According to PBEsol, NbCrN2 (R-3m) has a density of 7.611 g/cm³ and a mean distance to the nearest neighbour of 2.085 Å.
According to PBE, WReO6 (Fm-3m) has a density of 6.976 g/cm³, a mean distance to the nearest neighbour of 1.897 Å, a lattice constant a of 7.627 Å and a mean distance from the Re site to its 6 nearest neighbours of 1.894 Å.
At the r2SCAN level, alpha-SnCsBr3 ((110) biaxial strain, ε = +1%) shows a density of 4.048 g/cm³, a mean distance to the nearest neighbour of 3.162 Å, a shortest distance from Cs to its first shell of neighbours of 4.094 Å, a longest distance from Cs to its first shell of neighbours of 4.172 Å and a strain normal to the (110) plane of -0.892 %.
According to PBE, Nb2SrPbO6 (P4/mmm) has a density of 7.088 g/cm³, a mean distance to the nearest neighbour of 2.198 Å, a lattice constant a of 4.073 Å, a lattice constant c of 8.143 Å and a mean distance from the Nb site to its 6 nearest neighbours of 2.036 Å.